DFT results

Compound & Symmetry & System & Method & Result \\
\hline
InAl3P4 & P-43m, No. 215 & interstitial Fe atom (Fe_i), ordered alloy & DD-RSH-CAM & distance from the Fe atom to its nearest neighbour, P (charge +2) 2.38 Å; distance from the Fe atom to its nearest neighbour, P (charge +1) 2.32 Å; distance from the Fe atom to its nearest neighbour, P (charge 0) 2.35 Å \\
Ga3AlP4 & P-43m & interstitial Fe, an ordered alloy & HSE06 & distance from the Fe atom to its nearest neighbour, P (charge +2) 2.39 Å; distance from the Fe atom to its nearest neighbour, P (charge +1) 2.38 Å; distance from the Fe atom to its nearest neighbour, Ga (charge 0) 2.44 Å \\